r2SCAN + harmonic transition-state theory gives the •Ga≡N3 defect near the Al<sub>2</sub>O<sub>3</sub>/Al<sub>0.25</sub>Ga<sub>0.75</sub>N(0001) interface (0.9 Å into the Al0.25Ga0.75N from interface 1, the Ga face, (0001), of Al0.25Ga0.75N against Al2O3, total charge 0, reaction: Ga-H + NH3 → Ga-NH2 + H2) (remark: one path at one site in one model; an end point may not be fully relaxed; only H's modes are counted; no tunnelling; not checked against measurements) a forward-rate isotope ratio, H over D, at T = 125 °C of 4.4, a forward-rate isotope ratio, H over D, at T = 400 °C of 2.5, a reverse-rate isotope ratio, H over D, at T = 125 °C of 2.6 and a reverse-rate isotope ratio, H over D, at T = 400 °C of 2.2.